Calculated properties

CCSD(T)//ωB97X-D3(BJ) gives the dissociative attachment process e + WF2Cl3 → Cl + WF2Cl2⁻ in the gas phase (remark: not checked against measurements) a thermochemical threshold energy at 0 K of 0.66 eV.

PBE0-D3(BJ)//ωB97X-D3(BJ) predicts that the gas-phase DI channel e⁻ + PbF3 → 2e⁻ + PbF2⁺ + F (remark: not checked against measurements) has a thermochemical threshold energy at 0 K of 12.74 eV.